First-principles data

Compound, Symmetry, Method, Calculated VBM–CBM gap [eV]
PbFCl-type calcium hydride chloride, P4/nmm, HSE06, 5.03